Calculated properties

Q: What does PET-OMAD-S (machine-learned potential) give for cubic Hf₄BP₃ (space group Pm3̄m) (under 6 GPa)?
A: The V/N is 16 Å³/atom.

Task: estimate the evGW0@r²SCAN result for triclinic C₇H₇NO₃S (space group P1̄) (under 6 GPa).
Answer: calculated Eg 4.0 eV

Task: estimate the r²SCAN result for Mo2Al2C (space group P63/mmc).
Answer: E_f -0.2 eV per atom

Task: estimate the optPBE-vdW result for trigonal Mo₄Cu₃Ni₃ (space group P3m1) (remark: doubtful: it includes the strain energy of another functional's geometry).
Answer: E_f 0.2 eV per atom

Task: estimate the HSE06+BSE result for monoclinic C₃IN (space group P2₁/m).
Answer: binding energy of the first direct exciton 1.985 eV

Task: estimate the MACE-MPA-0 (machine-learned potential) result for Cr2NbVO8 (space group P2/m).
Answer: polycrystalline shear modulus in the Voigt-Reuss-Hill approximation 93.09 GPa, Young's modulus (Voigt–Reuss–Hill average) 242.6 GPa, Voigt-Reuss-Hill Poisson ratio ν_VRH 0.303, longitudinal wave velocity of the polycrystalline aggregate 8.276 km s⁻¹, transverse elastic wave velocity in the polycrystal 4.397 km s⁻¹ and elastic-constant Debye temperature TD 661.8 K

Task: estimate the optB88-vdW result for rhombohedral CsTaBr₆ (space group R3̄).
Answer: calculated Eg 1.8 eV

Q: What does r²SCAN give for tetragonal Hf₂Ni₂Au (space group P4/mbm) (-1% (100) biaxial strain)?
A: The calculated Eg is 0.0 eV.

Q: What does PET-OMAD-S (machine-learned potential) give for rhombohedral In₅Al₂N₃Sb₄ (space group R3m)?
A: The V/N is 24 Å³/atom.

Task: estimate the GGA-PBEsol result for triclinic Ag₂CdZn₃Ga₂S₈ (space group P1) (uniaxial [010] strain of +3%).
Answer: V/N 21 Å³/atom

Q: What does DFT-LDA give for trigonal Na₂LiFeH₆ (space group P3̄m1)?
A: The net spin moment is 0.1 μB/atom.

Task: estimate the GGA-PBEsol result for Li3SbTe4 (space group Cmmm).
Answer: V/N 25 Å³/atom

Task: estimate the rev-vdW-DF2 result for trigonal Ti₂NbSe₃Te₃ (space group P3m1) (lattice parameters set to Hf₂NbSe₃Te₃ values).
Answer: calculated Eg 0.0 eV

Q: What does SOGGA give for Sb6TeSe3 (space group Pm) (+1.2% biaxial strain in the (100) plane)?
A: The V/N is 28 Å³/atom.

Task: estimate the TPSS result for hexagonal RuB (space group P6̄m2) (uniaxial [112̄0] strain of +1.6%).
Answer: DOS near EF (about ±0.2 eV) 0.292 states/eV per atom and ⟨vF⟩ 6.384 10⁵ m/s

Task: estimate the BEEF-vdW result for monoclinic Ti₃Te₂Se (space group C2/m).
Answer: E_f -0.8 eV per atom